Computed values

crystal, symmetry, system, functional, remark, specific surface energy [J/m²]
lanthanum trialuminide (LaAl3), "P63/mmc, hexagonal", (10-12) slab, r²SCAN, -, 1.02
orthorhombic cesium lead bromide(101) slab, -, -, r2SCAN+rVV10, -, 0.24
NaSr15Ir8Ta8O48(111) slab, "P1, triclinic", -, r²SCAN, -, 1.42
CsMo4N5, P4/mmm, (001) surface, r²SCAN, -, 0.36
Al3VO6(2-1-13) slab, "R3, rhombohedral", -, r2SCAN+U, -, 1.95
MgHfPtZn(111) slab, "F-43m, cubic", -, r²SCAN, perhaps lowered by a distortion, 1.57
CsHg2AuSi2Te6(010) slab, "P2/c, monoclinic", -, r2SCAN+rVV10, -, 0.12
TaNiB(111) slab, "Cmcm, orthorhombic", NSP calculation, r²SCAN, -, 2.83